Computed values

1. diamond cubic elemental silicon, Zn_Si-Cu_i pair, charge +1, spin 1, about C3v symmetry, nucleus: Si with 4 Si at 2.36 to 2.37 Å, 3.79 Å from the atom with the most spin, mean of 6 alike: PBEsol on HSE06 geometries (remark: the ground state is unsure; probably depends on the cell's size; the isotropic part lacks core polarization) isotropic ²⁹Si hyperfine coupling a -3.78 MHz, axial ²⁹Si hyperfine coupling b (A∥ = a + 2b) -1.73 MHz